Computed values

hexagonal Co6MgSi6 (P6/mmm) / SevenNet-l3i5 (machine-learned potential) / V/N: 12 Å³ per atom
wurtzite InSb, +1.6% uniaxial strain along [1-100], other dimensions held / DFT (PBE) / ⟨d_NN⟩: 2.873 Å / d_min(Sb–first shell): 2.873 Å / longest Sb–X distance (X = first-shell neighbor): 2.882 Å